indium arsenide, (001) film, approximately 14 Å thick
functional: PBEsol
vacuum work function: 4.67 eV

(11-20) C2TaY surface (R-3m), 9.7 Å slab
functional: r2SCAN
vacuum work function: 3.03 eV

MnBi (P63/mmc), (11-20) surface, 8.6 Å film
functional: LDA
vacuum work function: 4.45 eV

(11-20) Al3Ir surface (P6_3/mmc), 10.7 Å slab
functional: LDA
vacuum work function: 4.51 eV

rock-salt ZrN (Fm-3m), (001) surface, 6.9 Å film
functional: PBE
vacuum work function: 2.20 eV
measured: ZrN (Fm-3m): work function = 3.9 eV

Tl2PbSnTe4, (100) film, about 7 Å thick ({0001} on the underlying hexagonal axes), with Cs for the outermost Tl
functional: PBE
vacuum work function: 1.55 eV

(1 1 0) AgCuPtZn surface (Pmm2), 6.7 Å slab
functional: PBEsol
remark: doubtful: the k-mesh, or the interpolation on it, may be too coarse
vacuum work function: 4.97 eV

(0 1 0) GeMoSi3W surface (Amm2), 9.2 Å slab
functional: PBE
vacuum work function: 4.31 eV

Li9Al4 (C2/m), (001) surface, 15.5 Å film
functional: r2SCAN+D3(BJ)
vacuum work function: 2.88 eV

2H-niobium disulfide, sheet, 3-layer
functional: PBE+D3(BJ)
vacuum work function: 6.08 eV

(0 0 1) GeMgMn surface (P4/nmm), 19.3 Å slab
functional: PBE+D2
vacuum work function: 3.54 eV

(0 0 1) Al4Ni3 surface (C2/m), 9.0 Å slab
functional: PBEsol
vacuum work function: 4.51 eV